Calculated properties

r2SCAN on HSE06 geometries predicts that Sn on Zn's site in wurtzite ZnO in P63mc (charge +1, spin 1/2, about C3v symmetry, nucleus: O with 4 Zn at 1.95 to 1.97 Å, 4.99 Å from the atom with the most spin, mean of 3 alike) (remark: probably depends on the cell's size; in a test radical the isotropic part was over 25% off the all-electron value) has an isotropic ¹⁷O hyperfine constant A_iso of -13.4 MHz and an A_dip(¹⁷O) (A∥ = A_iso + 2A_dip) of -0.52 MHz.

ωB97M(2)//PBE0-D3(BJ) gives gaseous WOI2 an energy of the broken-symmetry singlet relative to the triplet of 15.8 kJ/mol.

DFT (r2SCAN) predicts that C on Si's site next to Ge on Si's site in β-Si3N4 in P63/m (charge -2, C1 symmetry) (remark: further local modes may be missing) has a ⟨d(C–N)⟩ over 3 N neighbors of the defect C of 1.496 Å and a total spin magnetic moment of 0 μB.

r2SCAN + T-matrix and Boltzmann transport gives a tantalum-for-gallium substitution (Ta_Ga) in wurtzite gallium nitride (direction-averaged, q = +2, n_def = 1e20 cm⁻³, carrier-phonon scattering not included) (remark: this method missed its lab check on dopants that give free carriers; the defect's scattering is probably a little low) a κ_L (300 K, defect IFC perturbation only) of 164 W/m-K.

ωB97X-D3(BJ) predicts that the gas-phase ligand exchange TaI5 + Zn(C2H5)2 → Ta(C2H5)I4 + Zn(C2H5)I has a d(Ta–C) of the new bond in the first product of 2.14 Å, a Ta–C Mayer bond order in the first product (new bond) of 1.07, a q_Hirshfeld(Ta) in product 1 of 0.43 e, a r_Zn–I (new bond in product 2) of 2.42 Å, a Zn-I Mayer BO (bond formed, product 2) of 1.10 and a Hirshfeld charge on Zn in the second product of 0.45 e.

rev-vdW-DF2 gives CHCHCHC(C)CH adsorbed on Ni-terminated δ-Ni2Si(100) (axes b < a < c) a net adsorbate charge (Bader partitioning of the electron density) of -2.56 e, a work function change upon adsorption at one adsorbate per 1.05 nm² of -0.43 eV and a largest harmonic frequency of the adsorbed species of 3066 1/cm.

DFT (r2SCAN) gives Si-terminated MnP-type NiSi(001) with a flat, clean surface (cut with its top layer 0.93 Å above the next (Si) layer, primitive surface cell) a first interlayer spacing relaxation (negative if contracted) of -10.3 %.

ωB97M-V//ωB97X-D3(BJ) predicts that the unimolecular decomposition TeOBr2⁻ → Br + TeOBr⁻ in vacuum (remark: not checked against measurements; a ground state's spin is unsure) has a fragmentation energy at 0 K of 2.53 eV.